When Bi2MgS4 [Fd-3m] is calculated with r²SCAN+rVV10, the net moment is 0.0 μB/atom.
We ran DFT-r2SCAN on orthorhombic In6Ir3Te [Fmm2, No. 42] and found that its shear modulus is 49 GPa and its Young's modulus is 128 GPa.
When Lu4Ta12O35S [Cm] is calculated with r²SCANh, the theoretical band gap with spin-orbit coupling is 2.93 eV, the density is 9.04 g/cm³ and the energy above competing phases is 29 meV/atom.
We ran DFT-r2SCAN on orthorhombic vanadium pentoxide (V2O5) [Pnma, No. 62] and found that its density is 3.35 g/cm³, its energy above competing phases is 24 meV/atom and its cohesive energy is 5.82 eV/atom. Experiment gives V2O5 (Pmmn) a cohesive energy of 5.56 eV per atom. Experiment gives V2O5 (orthorhombic, Pmmn) a density of 3.35 g/cm³.
We ran DFT-r2SCAN on rhombohedral Sn4CuPt2 [R-3m, No. 166] and found that its bulk modulus is 105 GPa.
We ran r²SCAN+rVV10 on tetragonal HgCsBr2Cl [P4/mmm, No. 123] and found that its net moment is 0.0 μB/atom.
When a (10-11) slab of trigonal YLiTe2 [P-3m1, No. 164] is calculated with DFT-r2SCAN, the surface energy is 0.4 J/m2.
When tetragonal Y5ON4 [I4/m, No. 87] is calculated with DFT-r2SCAN, the density is 5.93 g/cm³, the energy above competing phases is 0 meV/atom, the cohesive energy is 6.51 eV/atom and the states at Fermi level is 0.14 per eV per atom.
We ran DFT-r2SCAN on rhombohedral Zr12Hf9N22 [R-3m, No. 166] and found that its volume is 12 Å³/atom.
We ran DFT-r2SCAN on hexagonal PtHfGe [P63mc, No. 186] (elements: metals) and found that its energy of the cheapest swap of two unlike atoms is 2.85 eV.
When trigonal Ag3Cu14K [P-3m1, No. 164] is calculated with DFT-r2SCAN, the energy of formation is 0.1 eV/atom.
When rhombohedral DyKSe2 [R-3m, No. 166] is calculated with r²SCAN+rVV10, the bulk modulus is 43 GPa.
We ran r²SCAN+rVV10 on Al3SiTe2 [R3m] and found that its theoretical band gap is 0.0 eV.
We ran DFT (LDA) on trigonal Bi2Au5Sb4 [P-3m1, No. 164] and found that its theoretical band gap is 0.0 eV.
We ran r²SCAN+U on cubic Ba4Cu3O10S [I-43m, No. 217] and found that its shear modulus is 43 GPa and its Young's modulus is 112 GPa.
When triclinic H9O49PbFe5S12 [P1, No. 1] is calculated with r²SCAN+U+rVV10, the theoretical band gap is 2.1 eV.